{"formula": "BaPdAu", "sg": "P-6m2", "xc": "r2SCAN", "mean atoms-in-molecules (AIM) basin volume for Ba [Å^3]": 26.4, "mean atoms-in-molecules (AIM) basin volume for Pd [Å^3]": 26.1, "mean atoms-in-molecules (AIM) basin volume for Au [Å^3]": 29.3}
{"formula": "YAgIn5", "sg": "No. 123", "xc": "r2SCAN", "mean atoms-in-molecules (AIM) basin volume for Y [Å^3]": 17.4, "mean atoms-in-molecules (AIM) basin volume for Ag [Å^3]": 21.3, "mean atoms-in-molecules (AIM) basin volume for In [Å^3]": 26.7}
{"formula": "Sr5Zn2Bi5", "sg": "No. 12", "xc": "r2SCAN+rVV10", "mean atoms-in-molecules (AIM) basin volume for Sr [Å^3]": 21.8, "mean atoms-in-molecules (AIM) basin volume for Zn [Å^3]": 22.9, "mean atoms-in-molecules (AIM) basin volume for Bi [Å^3]": 47.8}
{"formula": "AsS2", "sg": "No. 4", "xc": "r2SCAN+rVV10", "mean atoms-in-molecules (AIM) basin volume for As [Å^3]": 18.9, "mean atoms-in-molecules (AIM) basin volume for S [Å^3]": 24.6}
{"formula": "Y2AgIn2", "sg": "No. 127", "xc": "r2SCAN", "mean atoms-in-molecules (AIM) basin volume for Y [Å^3]": 18.7, "mean atoms-in-molecules (AIM) basin volume for Ag [Å^3]": 29.2, "mean atoms-in-molecules (AIM) basin volume for In [Å^3]": 30.6}
{"formula": "PbEu3I8", "sg": "No. 156", "xc": "r2SCAN+rVV10", "mean atoms-in-molecules (AIM) basin volume for Pb [Å^3]": 27.1, "mean atoms-in-molecules (AIM) basin volume for Eu [Å^3]": 22.1, "mean atoms-in-molecules (AIM) basin volume for I [Å^3]": 52.5}
{"formula": "Ta3Rh3Pd2", "sg": "Pmmm", "xc": "r2SCAN", "mean atoms-in-molecules (AIM) basin volume for Ta [Å^3]": 13.6, "mean atoms-in-molecules (AIM) basin volume for Rh [Å^3]": 16.3, "mean atoms-in-molecules (AIM) basin volume for Pd [Å^3]": 16.3}
{"formula": "Y2MoRu5B2", "sg": "No. 127", "xc": "r2SCAN", "mean atoms-in-molecules (AIM) basin volume for Y [Å^3]": 12.8, "mean atoms-in-molecules (AIM) basin volume for Mo [Å^3]": 14.6, "mean atoms-in-molecules (AIM) basin volume for Ru [Å^3]": 17.0, "mean atoms-in-molecules (AIM) basin volume for B [Å^3]": 8.4}
{"formula": "RbReCl6", "sg": "No. 148", "xc": "r2SCAN+rVV10", "mean atoms-in-molecules (AIM) basin volume for Rb [Å^3]": 27.0, "mean atoms-in-molecules (AIM) basin volume for Re [Å^3]": 12.3, "mean atoms-in-molecules (AIM) basin volume for Cl [Å^3]": 27.5}
{"formula": "Cs2MgH4", "sg": "Pnma", "xc": "r2SCAN", "mean atoms-in-molecules (AIM) basin volume for Cs [Å^3]": 40.3, "mean atoms-in-molecules (AIM) basin volume for Mg [Å^3]": 7.1, "mean atoms-in-molecules (AIM) basin volume for H [Å^3]": 18.9}
{"formula": "Rb2US2Cl4", "sg": "No. 12", "xc": "r2SCAN+rVV10", "mean atoms-in-molecules (AIM) basin volume for Rb [Å^3]": 27.7, "mean atoms-in-molecules (AIM) basin volume for U [Å^3]": 17.0, "mean atoms-in-molecules (AIM) basin volume for S [Å^3]": 32.2, "mean atoms-in-molecules (AIM) basin volume for Cl [Å^3]": 30.4}
{"formula": "Mg5InGa4", "sg": "No. 123", "xc": "r2SCAN", "mean atoms-in-molecules (AIM) basin volume for Mg [Å^3]": 6.8, "mean atoms-in-molecules (AIM) basin volume for In [Å^3]": 36.0, "mean atoms-in-molecules (AIM) basin volume for Ga [Å^3]": 31.2}